MgCd4ZnSe3S3 [Pm] by MACE-MPA-0 (machine-learned potential) => formation enthalpy -0.76 eV atom⁻¹
ordered Ge0.5SiSn0.5C [P3m1, no. 156] by DFT (r2SCAN) (remark: doubtful: it includes the strain energy of another functional's geometry) => formation enthalpy 0.46 eV atom⁻¹
Sn2S3Se [R-3m] by PBE+D3(BJ) => formation enthalpy -0.50 eV atom⁻¹
ordered GeTe0.25S0.75 [Pm-3m, no. 221] by RPBE => formation enthalpy -0.03 eV atom⁻¹